regular O atom (as a self-trapping site) near the interface of amorphous Al2O3 on amorphous InGaZn4O7, interface 2, depth 2.5 Å into a-InGaZn4O7, 3 indium neighbors
functional: r²SCAN
remark: one site in one model; shallow levels aren't counted
Fermi-level-independent charge state in the band gap of amorphous InGaZn4O7: 0.00 e

interstitial-type F defect near the boundary of non-crystalline HfO2 on non-crystalline InGaZn4O7, 3.3 Å into the amorphous InGaZn4O7 from interface 1, bonded to 1 In + 1 Zn at charge -1
functional: r²SCAN
remark: one site in one model; shallow levels aren't counted; includes a wider rearrangement of the stack
Fermi-level-independent charge state in the band gap of amorphous InGaZn4O7: -1 e